Calculated properties

[r2SCAN+rVV10] amorphous MgAl2O4, reaction Mg-O + H2O → Mg-OH + H-O of one molecule with one Mg-O bond, at one 2.2 Å bond picked as typical, with the attacked Mg bonded to 5 O, and the leaving O to 2 Al and 2 Mg at angles of 90°, 95° and 106° to the bond (remark: this method missed its lab check on reaction energies; a learned potential made the glass; other bonds change too; the search is unsure in glasses with a metal): free energy of reaction (each gas at 1 bar, 25 °C) = 0.90 eV, free energy of reaction (each gas at 1 bar, 400 °C) = 1.57 eV, free energy of reaction (each gas at 1 bar, 900 °C) = 2.43 eV
[r2SCAN+rVV10] amorphous hydrogenated silicon carbonitride (a-SiCN:H) containing 39 at.% hydrogen (Si36N22C28H54 model), reaction Si-N + HBr → Si-Br + H-N of one molecule with one Si-N bond, at one 1.77 Å bond picked for a low transition state, with the attacked Si bonded to 1 H, 1 N and 2 C, and the leaving N to 1 H and 2 Si at angles of 114° and 121° to the bond (remark: this method missed its lab check on reaction energies; the glass is a bond-switching model): free energy of reaction (each gas at 1 bar, 25 °C) = -1.04 eV, free energy of reaction (each gas at 1 bar, 400 °C) = -0.48 eV, free energy of reaction (each gas at 1 bar, 900 °C) = 0.24 eV
[r2SCAN+rVV10] methyl-terminated OSG (SiCOH) with Me/Si ≈ 0.67 (Si27C18O45H54 cell), reaction Si-O + H2 → Si-H + H-O of one molecule with one Si-O bond, attack on Si bonded to 3 O and 1 C, cleaving one 1.63 Å bond to O that bridges 2 Si at 134°, site chosen for low TS energy (remark: this method missed its lab check on reaction energies; the glass is a bond-switching model): free energy of reaction (each gas at 1 bar, 25 °C) = 1.75 eV, free energy of reaction (each gas at 1 bar, 400 °C) = 2.21 eV, free energy of reaction (each gas at 1 bar, 900 °C) = 2.83 eV
[r2SCAN+rVV10] Na2Si2O5 in non-crystalline form, reaction Na-O + H2O → Na-OH + H-O of one molecule with one Na-O bond, for one 2.48 Å bond chosen for a low-energy transition state, attacked Na bonded to 4 O, leaving O bonded to 1 Si and 3 Na at 96°, 120° and 121° to that bond (remark: this method missed its lab check on reaction energies; a learned potential made the glass; other bonds change too; the search is unsure in glasses with a metal; includes a lasting rearrangement of the glass): free energy of reaction (each gas at 1 bar, 25 °C) = -0.29 eV, free energy of reaction (each gas at 1 bar, 400 °C) = 0.31 eV, free energy of reaction (each gas at 1 bar, 900 °C) = 1.06 eV
[r2SCAN+rVV10] amorphous LaAlO3, reaction La-O + NH3 → La-NH2 + H-O of one molecule with one La-O bond, at one 2.45 Å bond picked as typical, with the attacked La bonded to 6 O, and the leaving O to 1 Al and 3 La at angles of 99°, 112° and 121° to the bond (remark: this method missed its lab check on reaction energies; a learned potential made the glass; other bonds change too; the search is unsure in glasses with a metal; the attacked bond doesn't fully break): free energy of reaction (each gas at 1 bar, 25 °C) = 2.21 eV, free energy of reaction (each gas at 1 bar, 400 °C) = 2.85 eV, free energy of reaction (each gas at 1 bar, 900 °C) = 3.67 eV
[r2SCAN+rVV10] amorphous hydrogenated silicon carbonitride (a-SiCN:H) containing 21 at.% hydrogen (Si46N32C26H28 model), reaction Si-C + NH3 → Si-NH2 + H-C of one molecule with one Si-C bond, attack at Si bearing 1 H and 3 C, at one 1.96 Å bond selected for a low-energy TS, leaving C attached to 4 Si with its other bonds at 87°, 99° and 117° to this one (remark: this method missed its lab check on reaction energies; the glass is a bond-switching model; this glass's gap and easiest reactions may be those of defects): free energy of reaction (each gas at 1 bar, 25 °C) = -0.15 eV, free energy of reaction (each gas at 1 bar, 400 °C) = 0.46 eV, free energy of reaction (each gas at 1 bar, 900 °C) = 1.23 eV
[r2SCAN+rVV10] hydrogenated amorphous silicon nitride (SiN:H) with 20% H (modelled as Si44N62H26), reaction Si-N + NH3 → Si-NH2 + H-N of one molecule with one Si-N bond, at one 1.71 Å bond picked as typical, with the attacked Si bonded to 4 N, and the leaving N to 3 Si at angles of 111° and 131° to the bond (remark: this method missed its lab check on reaction energies; the glass is a bond-switching model; other bonds change too; the attacked bond doesn't fully break): free energy of reaction (each gas at 1 bar, 25 °C) = 2.91 eV, free energy of reaction (each gas at 1 bar, 400 °C) = 3.60 eV, free energy of reaction (each gas at 1 bar, 900 °C) = 4.48 eV
[r2SCAN+rVV10] amorphous fluorinated silicon oxide (SiOF) with 7 at.% fluorine (simulation cell Si36F8O68), reaction Si-F + H2O → Si-OH + HF of one molecule with one Si-F bond, for one representative 1.58 Å bond, attacked Si with Si–F 1.58 Å and Si–O 1.60, 1.62 and 1.62 Å, leaving F bonded to 1 Si (remark: this method missed its lab check on reaction energies; the glass is a bond-switching model): free energy of reaction (each gas at 1 bar, with the by-product removed to the gas, 25 °C) = 0.34 eV, free energy of reaction (each gas at 1 bar, with the by-product removed to the gas, 400 °C) = 0.35 eV, free energy of reaction (each gas at 1 bar, with the by-product removed to the gas, 900 °C) = 0.35 eV
[r2SCAN+rVV10] hydrogenated amorphous silicon carbide (SiC:H) with 42% H (modelled as Si40C44H60), reaction Si-CH3 + NH3 → Si-NH2 + CH4 of one molecule with one Si-CH3 bond, at one 1.86 Å bond picked for a low product, with the attacked Si bonded to 4 C, and the leaving C to 3 H and 1 Si at angles of 107°, 113° and 114° to the bond (remark: this method missed its lab check on reaction energies; the glass is a bond-switching model): free energy of reaction (each gas at 1 bar, with the by-product removed to the gas, 25 °C) = -0.82 eV, free energy of reaction (each gas at 1 bar, with the by-product removed to the gas, 400 °C) = -0.79 eV, free energy of reaction (each gas at 1 bar, with the by-product removed to the gas, 900 °C) = -0.75 eV
[r2SCAN+rVV10] non-crystalline SiO2 with 1 mol of OH per 6 mol of Si (simulation cell Si36O75H6), reaction Si-OH + HF → Si-F + H2O of one molecule with one Si-OH bond, one site selected for low TS energy, d(Si–O) = 1.62 Å, ∠Si–O–H = 118°, attacked Si with 4 O neighbors, leaving O with 1 H and 1 Si (remark: this method missed its lab check on reaction energies; the glass is a bond-switching model): free energy of reaction (each gas at 1 bar, with the by-product removed to the gas, 25 °C) = -0.32 eV, free energy of reaction (each gas at 1 bar, with the by-product removed to the gas, 400 °C) = -0.34 eV, free energy of reaction (each gas at 1 bar, with the by-product removed to the gas, 900 °C) = -0.36 eV
[r2SCAN+rVV10] amorphous La2O3, reaction La-O + HF → La-F + H-O of one molecule with one La-O bond, at one 2.46 Å bond picked as typical, with the attacked La bonded to 7 O, and the leaving O to 4 La at angles of 104°, 106° and 135° to the bond (remark: this method missed its lab check on reaction energies; a learned potential made the glass; other bonds change too; the search is unsure in glasses with a metal; the molecule falls apart with no barrier): free energy of reaction (each gas at 1 bar, 25 °C) = -1.15 eV, free energy of reaction (each gas at 1 bar, 400 °C) = -0.58 eV, free energy of reaction (each gas at 1 bar, 900 °C) = 0.15 eV
[r2SCAN+rVV10] amorphous InGaZnO4, reaction Zn-O + H2O → Zn-OH + H-O of one molecule with one Zn-O bond, at one 1.99 Å bond picked for a low product, with the attacked Zn bonded to 4 O, and the leaving O to 1 Ga, 1 Zn and 1 In at angles of 100° and 116° to the bond (remark: this method missed its lab check on reaction energies; a learned potential made the glass; other bonds change too; the search is unsure in glasses with a metal; the molecule falls apart with no barrier; includes a lasting rearrangement of the glass): free energy of reaction (each gas at 1 bar, 25 °C) = -0.08 eV, free energy of reaction (each gas at 1 bar, 400 °C) = 0.59 eV, free energy of reaction (each gas at 1 bar, 900 °C) = 1.44 eV
[r2SCAN+rVV10] phosphorus-doped oxide (PSG) with 1 P per 8 Si (Si32P4O74 cell), reaction Si-O + H2O → Si-OH + H-O of one molecule with one Si-O bond, for one representative 1.6 Å Si–O bond, attacked Si coordinated by 4 O, leaving O by 2 Si, Si–O–Si angle 161° (remark: this method missed its lab check on reaction energies; the glass is a bond-switching model): free energy of reaction (each gas at 1 bar, 25 °C) = 1.05 eV, free energy of reaction (each gas at 1 bar, 400 °C) = 1.68 eV, free energy of reaction (each gas at 1 bar, 900 °C) = 2.47 eV
[r2SCAN+rVV10] borosilicate glass with four B to 15 Si (modelled as Si30B8O72), reaction Si-O + HF → Si-F + H-O of one molecule with one Si-O bond, at one 1.63 Å bond picked as typical, with the attacked Si bonded to 4 O, and the leaving O to 2 Si at an angle of 126° to the bond (remark: this method missed its lab check on reaction energies; the glass is a bond-switching model): free energy of reaction (each gas at 1 bar, 25 °C) = 0.72 eV, free energy of reaction (each gas at 1 bar, 400 °C) = 1.28 eV, free energy of reaction (each gas at 1 bar, 900 °C) = 1.99 eV
[r2SCAN+rVV10] Si2N2O in non-crystalline form, reaction Si-N + HBr → Si-Br + H-N of one molecule with one Si-N bond, for one typical Si–N bond of length 1.75 Å, Si bound to 2 O and 2 N, departing N bound to 3 Si, Si–N–Si angles of 131° and 132° to this bond (remark: this method missed its lab check on reaction energies; a learned potential made the glass): free energy of reaction (each gas at 1 bar, 25 °C) = 2.44 eV, free energy of reaction (each gas at 1 bar, 400 °C) = 3.06 eV, free energy of reaction (each gas at 1 bar, 900 °C) = 3.85 eV
[r2SCAN+rVV10] Ga2O3 in non-crystalline form, reaction Ga-O + H2O → Ga-OH + H-O of one molecule with one Ga-O bond, attack on the Ga of an GaO5 unit at one 1.89 Å bond chosen for a low saddle point, leaving O shared by 3 Ga at 103° and 118° to that bond (remark: this method missed its lab check on reaction energies; a learned potential made the glass; other bonds change too; the search is unsure in glasses with a metal): free energy of reaction (each gas at 1 bar, 25 °C) = -0.14 eV, free energy of reaction (each gas at 1 bar, 400 °C) = 0.52 eV, free energy of reaction (each gas at 1 bar, 900 °C) = 1.37 eV
[r2SCAN+rVV10] a-SiBCN (8 at.% H, Si28B24N54C8H10 supercell), reaction B-N + H2 → B-H + H-N of one molecule with one B-N bond, one typical site, d(B–N) = 1.49 Å, attacked B bound to 2 N + 1 C, leaving N to 1 B + 2 Si, ∠(attacked–leaving–neighbor) = 104°, 129° (remark: this method missed its lab check on reaction energies; the glass is a bond-switching model; this glass's gap and easiest reactions may be those of defects): free energy of reaction (each gas at 1 bar, 25 °C) = 0.88 eV, free energy of reaction (each gas at 1 bar, 400 °C) = 1.37 eV, free energy of reaction (each gas at 1 bar, 900 °C) = 2.05 eV
[r2SCAN+rVV10] SiOₓ glass (x = 1.5, simulated as Si44O66), reaction Si-Si + NH3 → Si-NH2 + H-Si of one molecule with one Si-Si bond, for one 2.33 Å bond taken as typical, between an attacked Si with 3 O and 1 Si nearest neighbours and a leaving Si with 1 O and 3 Si at 104°, 108° and 114° to the bond (remark: this method missed its lab check on reaction energies; the glass is a bond-switching model): free energy of reaction (each gas at 1 bar, 25 °C) = 0.58 eV, free energy of reaction (each gas at 1 bar, 400 °C) = 1.20 eV, free energy of reaction (each gas at 1 bar, 900 °C) = 1.97 eV
[r2SCAN+rVV10] a-SiOC (9 at.% C, H-free, Si42C10O64 supercell), reaction Si-C + H2 → Si-H + H-C of one molecule with one Si-C bond, attack at Si bearing 2 O and 2 C, at one 2.05 Å bond selected for a low-energy TS, leaving C attached to 4 Si with its other bonds at 100°, 101° and 113° to this one (remark: this method missed its lab check on reaction energies; the glass is a bond-switching model): free energy of reaction (each gas at 1 bar, 25 °C) = 0.40 eV, free energy of reaction (each gas at 1 bar, 400 °C) = 0.92 eV, free energy of reaction (each gas at 1 bar, 900 °C) = 1.64 eV
[r2SCAN+rVV10] silicon-rich a-SiN:H ([H] = 13 at.%, cell composition Si52N56H16), reaction Si-N + HF → Si-F + H-N of one molecule with one Si-N bond, for one typical Si–N bond of length 1.75 Å, Si bound to 1 H and 3 N, departing N bound to 3 Si, Si–N–Si angles of 108° and 125° to this bond (remark: this method missed its lab check on reaction energies; the glass is a bond-switching model; the attacked bond doesn't fully break): free energy of reaction (each gas at 1 bar, 25 °C) = 0.80 eV, free energy of reaction (each gas at 1 bar, 400 °C) = 1.39 eV, free energy of reaction (each gas at 1 bar, 900 °C) = 2.17 eV
[r2SCAN+rVV10] Si4O5N2 in non-crystalline form, reaction Si-N + H2O → Si-OH + H-N of one molecule with one Si-N bond, one reaction site chosen for its low-lying saddle point, scissile bond 1.75 Å, target Si with a first shell of 2 O and 2 N, leaving N shared by 3 Si at 115° and 129° to the scissile bond (remark: this method missed its lab check on reaction energies; a learned potential made the glass; the attacked bond doesn't fully break): free energy of reaction (each gas at 1 bar, 25 °C) = 0.16 eV, free energy of reaction (each gas at 1 bar, 400 °C) = 0.80 eV, free energy of reaction (each gas at 1 bar, 900 °C) = 1.62 eV
[r2SCAN+rVV10] Sc2O3 in non-crystalline form, reaction Sc-O + H2O → Sc-OH + H-O of one molecule with one Sc-O bond, at one representative 2.14 Å Sc–O bond, attacked Sc coordinated by 6 O, leaving O by 4 Sc at 97°, 98° and 118° to that bond (remark: this method missed its lab check on reaction energies; a learned potential made the glass; other bonds change too; the search is unsure in glasses with a metal; the attacked bond doesn't fully break): free energy of reaction (each gas at 1 bar, 25 °C) = 2.02 eV, free energy of reaction (each gas at 1 bar, 400 °C) = 2.67 eV, free energy of reaction (each gas at 1 bar, 900 °C) = 3.50 eV
[r2SCAN+rVV10] TiO2 in non-crystalline form, reaction Ti-O + H2 → Ti-H + H-O of one molecule with one Ti-O bond, a single typical 1.92 Å bond between the attacked Ti (bound to 6 O) and the leaving O (bound to 3 Ti, angles to the bond 102° and 160°) (remark: this method missed its lab check on reaction energies; a learned potential made the glass; other bonds change too; the search is unsure in glasses with a metal; reducing the cations instead may be far more favourable; the attacked bond doesn't fully break): free energy of reaction (each gas at 1 bar, 25 °C) = 2.21 eV, free energy of reaction (each gas at 1 bar, 400 °C) = 2.73 eV, free energy of reaction (each gas at 1 bar, 900 °C) = 3.44 eV
[r2SCAN+rVV10] Si3N4 in non-crystalline form, reaction Si-N + HF → Si-F + H-N of one molecule with one Si-N bond, a single typical 1.74 Å bond between the attacked Si (bound to 4 N) and the leaving N (bound to 3 Si, angles to the bond 93° and 145°) (remark: this method missed its lab check on reaction energies; a learned potential made the glass; the molecule splits at another bond first; the attacked bond doesn't fully break): free energy of reaction (each gas at 1 bar, 25 °C) = 0.59 eV, free energy of reaction (each gas at 1 bar, 400 °C) = 1.20 eV, free energy of reaction (each gas at 1 bar, 900 °C) = 2.00 eV
[r2SCAN+rVV10] amorphous Zr2Al2O7, reaction Zr-O + H2O → Zr-OH + H-O of one molecule with one Zr-O bond, at one 2.28 Å bond picked as typical, with the attacked Zr bonded to 8 O, and the leaving O to 2 Al and 2 Zr at angles of 99°, 102° and 135° to the bond (remark: this method missed its lab check on reaction energies; a learned potential made the glass; other bonds change too; the search is unsure in glasses with a metal; the attacked bond doesn't fully break): free energy of reaction (each gas at 1 bar, 25 °C) = 2.12 eV, free energy of reaction (each gas at 1 bar, 400 °C) = 2.82 eV, free energy of reaction (each gas at 1 bar, 900 °C) = 3.72 eV
[r2SCAN+rVV10] La2Si2O7 in non-crystalline form, reaction Si-O + H2O → Si-OH + H-O of one molecule with one Si-O bond, single site picked for low TS energy, d(Si–O) = 1.59 Å, attacked Si coordination 4 O, leaving O coordination 1 Si + 2 La, angles to the bond at that O = 105°, 141° (remark: this method missed its lab check on reaction energies; a learned potential made the glass; other bonds change too; the search is unsure in glasses with a metal; the attacked bond doesn't fully break): free energy of reaction (each gas at 1 bar, 25 °C) = 0.16 eV, free energy of reaction (each gas at 1 bar, 400 °C) = 0.82 eV, free energy of reaction (each gas at 1 bar, 900 °C) = 1.66 eV
[r2SCAN+rVV10] sp²-bonded amorphous phase of BN, reaction B-N + HF → B-F + H-N of one molecule with one B-N bond, a single typical 1.44 Å bond between the attacked B (bound to 3 N) and the leaving N (bound to 3 B, angles to the bond 104° and 120°) (remark: this method missed its lab check on reaction energies; the glass is a bond-switching model; the molecule falls apart with no barrier): free energy of reaction (each gas at 1 bar, 25 °C) = -0.28 eV, free energy of reaction (each gas at 1 bar, 400 °C) = 0.32 eV, free energy of reaction (each gas at 1 bar, 900 °C) = 1.12 eV
[r2SCAN+rVV10] a-SiOCN (11 at.% H, Si40O40N18C10H14 supercell), reaction Si-O + H2 → Si-H + H-O of one molecule with one Si-O bond, at one 1.68 Å bond picked for a low transition state, with the attacked Si bonded to 2 O, 1 N and 1 C, and the leaving O to 2 Si at an angle of 153° to the bond (remark: this method missed its lab check on reaction energies; the glass is a bond-switching model): free energy of reaction (each gas at 1 bar, 25 °C) = 1.01 eV, free energy of reaction (each gas at 1 bar, 400 °C) = 1.47 eV, free energy of reaction (each gas at 1 bar, 900 °C) = 2.09 eV
[r2SCAN+rVV10] borophosphosilicate glass with three B and two P to 14 Si (modelled as Si28B6P4O75), reaction P-O + H2O → P-OH + H-O of one molecule with one P-O bond, at one 1.56 Å bond picked as typical, with the attacked P bonded to 4 O, and the leaving O to 1 P and 1 Si at an angle of 147° to the bond (remark: this method missed its lab check on reaction energies; the glass is a bond-switching model): free energy of reaction (each gas at 1 bar, 25 °C) = 0.03 eV, free energy of reaction (each gas at 1 bar, 400 °C) = 0.66 eV, free energy of reaction (each gas at 1 bar, 900 °C) = 1.48 eV
[r2SCAN+rVV10] organosilicate glass (SiCOH) with one methyl group to each Si (modelled as Si22C22O33H66), reaction Si-O + HBr → Si-Br + H-O of one molecule with one Si-O bond, at one 1.64 Å bond picked for a low transition state, with the attacked Si bonded to O at 1.61, O at 1.64, O at 1.64 and C at 1.84 Å, and the leaving O to 2 Si at an angle of 127° to the bond (remark: this method missed its lab check on reaction energies; the glass is a bond-switching model): free energy of reaction (each gas at 1 bar, 25 °C) = 0.76 eV, free energy of reaction (each gas at 1 bar, 400 °C) = 1.30 eV, free energy of reaction (each gas at 1 bar, 900 °C) = 1.99 eV
[r2SCAN+rVV10] organosilicate glass (SiCOH) with CH2 as a quarter of its bridges (modelled as Si32C16O48H32), reaction Si-O + HBr → Si-Br + H-O of one molecule with one Si-O bond, at one 1.64 Å bond picked for a low transition state, with the attacked Si bonded to 3 O and 1 C, and the leaving O to 2 Si at an angle of 135° to the bond (remark: this method missed its lab check on reaction energies; the glass is a bond-switching model): free energy of reaction (each gas at 1 bar, 25 °C) = 0.92 eV, free energy of reaction (each gas at 1 bar, 400 °C) = 1.46 eV, free energy of reaction (each gas at 1 bar, 900 °C) = 2.14 eV
[r2SCAN+rVV10] organosilica glass (SiCOH) with Si:CH3 = 3:1 (model composition Si30C10O55H30), reaction Si-CH3 + HCl → Si-Cl + CH4 of one molecule with one Si-CH3 bond, representative scissile bond of 1.83 Å, attacked Si center bearing 3 O and 1 C, departing C bearing 3 H and 1 Si, angled 110°, 110° and 112° from that bond (remark: this method missed its lab check on reaction energies; the glass is a bond-switching model): free energy of reaction (each gas at 1 bar, with the by-product removed to the gas, 25 °C) = -0.89 eV, free energy of reaction (each gas at 1 bar, with the by-product removed to the gas, 400 °C) = -0.84 eV, free energy of reaction (each gas at 1 bar, with the by-product removed to the gas, 900 °C) = -0.75 eV